Computed values

compound, symmetry, theory, electronic density of states N(EF) with SO coupling [per eV per atom]
Cs3NaHg2F9, P-3m1, r2SCAN, 0.19